## oxidation by aqueous HO2⁻ of the Ge–Ge bond in germanium modeled as a GeF3–GeH3 cluster, 3 extra explicit H2O, [etchant] = 1 M, multistep oxidation pathway
ωB97M-V/SMD//B3LYP-D4 results
remark: this method missed its lab check; probably too high, as this functional overestimates saddles with a long O-O bond
Gibbs energy of the seventh transition state relative to the separated reactants (Ge-O forms, O-O breaks and H transfer, 25 °C): 23.9 kJ/mol

## attack by water, facilitated by aqueous H2PO4⁻, that cleaves the Si–N linkage of a Si(NH2)3-NH2 cluster representing silicon nitride, 1 M etchant, 3 more waters treated explicitly, associative channel
ωB97M-V/C-PCM//B3LYP-D4 results
remark: this method missed its lab check
Gibbs energy of the seventh transition state relative to the separated reactants (Si-N breaks, 25 °C): -6.5 kJ/mol
ΔGPC relative to isolated reactants (T = 25 °C): -55.1 kJ mol⁻¹

## combined attack of HF(aq) and H3O⁺(aq) that cleaves the Si–N bond in silicon nitride modeled as the cluster Si(NH2)3-NHSi(NH2)3, 3 additional explicit water molecules, 1 M preassociated etchant, associative pathway
PBE0-D3(BJ)/SMD//B3LYP-D4 results
remark: this method missed its lab check
Gibbs energy of the seventh transition state relative to the separated reactants (H transfer, 25 °C): -122.7 kJ/mol
Gibbs free energy of intermediate 7 (adduct) relative to the separated reactants at 25 °C: -131.8 kJ mol⁻¹
Gibbs energy of the eighth transition state relative to the separated reactants (Si-N breaks, 25 °C): -113.5 kJ/mol
ΔGPC relative to isolated reactants (T = 25 °C): -169.2 kJ mol⁻¹

## hydrolytic Si–N scission by the acid H3O⁺(aq) in a Si(NH2)3-NHSiH3 cluster representing silicon nitride, 1 M etchant, 3 more waters treated explicitly, associative channel
LC-ωPBE-D3(BJ)/SMD//B3LYP-D4 results
remark: this method missed its lab check
Gibbs energy of the seventh transition state relative to the separated reactants (Si-N breaks, 25 °C): -53.6 kJ/mol
ΔGPC relative to isolated reactants (T = 25 °C): -113.3 kJ mol⁻¹